compound  symmetry  method  remark  result
Ca (110) on a CdP2 (100) substrate  -  r²SCAN+rVV10 with HSE06 band edges  this method failed a lab check: a barrier's change between two metals on one substrate  electron barrier 0.482 eV; hole barrier 1.64 eV
CdS (10-10)–CoSi interface  -  r²SCAN with HSE06 band edges  this method failed a lab check: a barrier's change between two contacts on one III–V crystal; this method failed a lab check: a barrier's change between two nitrides or other such compounds on Si or Ge  electron barrier 0.450 eV; hole barrier 1.71 eV
SrMg (110)/AlWO4 (20-1)  -  r²SCAN+rVV10  -  shortest distance across 2.00 Å; interface dipole -2.68 eV
Pt (111)/Y6WO12 (10-11)  -  r²SCAN+rVV10  this method failed a lab check: work of separation  work of separation 1.53 J/m²
GaAs/InGaP (In fraction 0.8125) heterojunction grown on In0.8125Ga0.1875P(001)  -  HSE06 with spin–orbit coupling  -  electron barrier from the first layer into the second 0.0810 eV; hole barrier from the first layer into the second 0.534 eV; computed first layer's gap 0.912 eV; computed second layer's gap 1.53 eV
a-HfSiO4–Al3Ga interface  -  r²SCAN with HSE06 band edges  a learned potential made the glass; doubtful  hole barrier 4.76 eV
a-SiO2–Ta3W interface  -  r²SCAN with HSE06 band edges  a learned potential made the glass; doubtful  hole barrier 5.09 eV
a-ZrO2–Tl3Hf interface  -  r²SCAN  a learned potential made the glass; this method failed a lab check: effective work function on HfO₂  effective work function 3.65 eV
InTi6Sb  Pm-3  r²SCAN  -  density 5.96 g/cm³; energy above competing phases 0 meV/atom; cohesive energy 4.45 eV/atom; states at Fermi level 0.67 per eV per atom
Au (110) on a Mg2GeO4 (110) substrate, lattice match 2  -  r²SCAN+rVV10 with HSE06 band edges  this method failed a lab check: a barrier's change between two metals on one substrate  electron barrier 2.24 eV; hole barrier 3.01 eV
I-42d CuAlSe2(110) on F-43m YPtSb(110)  -  r²SCAN+rVV10  -  work of separation 1.05 J/m²; shortest distance across 2.37 Å; interface dipole 0.913 eV
Sb2Te3 on In2Se3-tet  -  r²SCAN+rVV10 with HSE06 band edges  this method failed a lab check: barrier for holes  hole barrier from the lower sheet into the upper -0.187 eV
Ga2AsSb (110)–Be interface  -  r²SCAN  -  interface energy 1.60 J/m²
I-4 Cu2ZnGeTe4(001) on Pm-3m SrTiO3(100)  -  r²SCAN+rVV10 with HSE06 band edges  -  valence offset (film less substrate) 1.61 eV; conduction offset (film less substrate) -1.33 eV
YF3 (010)/AlSb (110)  -  r²SCAN+rVV10  -  work of separation 0.473 J/m²; shortest distance across 1.79 Å; interface dipole -1.32 eV
P63/mmc PtSb(10-10) on Fd-3m Ge(110)  -  r²SCAN+rVV10  this method failed a lab check: work of separation  work of separation 1.78 J/m²
PtTe2 (0001)/TiN (100)  -  r²SCAN+rVV10  -  work of separation 0.797 J/m²; shortest distance across 2.96 Å; contact potential 1.73 eV
Fm-3m Au(110) on Pmn21 Cu2MgSiSe4(110), fit 3  -  r²SCAN+rVV10  -  shortest distance across 2.50 Å; interface dipole 0.306 eV
BN on WSTe  -  HSE06 with r²SCAN's spin-orbit shift  -  computed lower sheet's gap 1.65 eV; computed upper sheet's gap 5.65 eV
P4/mmm TiAl(001) on C2/m Ga4GeO8(20-1)  -  r²SCAN+rVV10  -  shortest distance across 1.98 Å; interface dipole -1.75 eV
TmNiSb (110)/rhombohedral LaAlO3 (10-14)  -  r²SCAN+rVV10  -  work of separation 1.06 J/m²; shortest distance across 1.97 Å; interface dipole 0.683 eV
rhombohedral MoS2 (0001) on an InP (111)B substrate  -  r²SCAN+rVV10 with HSE06 band edges  -  valence offset (film less substrate) -0.842 eV; conduction offset (film less substrate) -0.813 eV
F-43m SiGe(110) on I4/m Ga2Te5(101)  -  r²SCAN+rVV10  -  work of separation 1.21 J/m²; shortest distance across 2.45 Å; interface dipole 0.479 eV
NaAlF4 (010)/YOF (01-12)  -  r²SCAN+rVV10  -  work of separation 0.296 J/m²; shortest distance across 2.44 Å; interface dipole -0.155 eV
Se (10-10)/trigonal SiO2 (10-10)  -  r²SCAN+rVV10  -  shortest distance across 1.93 Å
Fm-3m TiN(100) on P213 RuSi(100)  -  r²SCAN+rVV10 with HSE06 band edges  this method failed a lab check: a barrier's change between two metals on one substrate  electron barrier 0.428 eV; hole barrier 0.268 eV
TaSb2 (20-1) on a cubic CdSe (110) substrate  -  r²SCAN+rVV10 with HSE06 band edges  this method failed a lab check: a barrier's change between two metals on one substrate  electron barrier 0.0576 eV; hole barrier 1.33 eV
Fm-3m Au(111) on I41/a BaAu2O4(110)  -  r²SCAN+rVV10 with HSE06 band edges  this method failed a lab check: a barrier's change between two metals on one substrate  electron barrier 1.69 eV; hole barrier 1.31 eV
Au3Pd13  Amm2  r²SCAN  -  magnetic moment 0.25 μB/atom
β-Al1.25In0.25Ga0.5O3/β-(Al0.25Ga0.75)2O3 heterojunction grown on β-Al1.5Ga0.5O3(−201)  -  a dielectric-dependent hybrid with spin–orbit coupling  this method failed a lab check: barrier for holes  hole barrier from the first layer into the second 0.0109 eV
Pmc21 AlInN2(110) [wurtzite (10-10)] on P42/mnm TiO2(101)  -  r²SCAN+rVV10  -  work of separation 1.16 J/m²; shortest distance across 1.76 Å; interface dipole 0.0699 eV
SrIn2O4 (101) on a ZnO (10-10) substrate  -  r²SCAN+rVV10 with HSE06 band edges  -  valence offset (film less substrate) -1.17 eV; conduction offset (film less substrate) -0.208 eV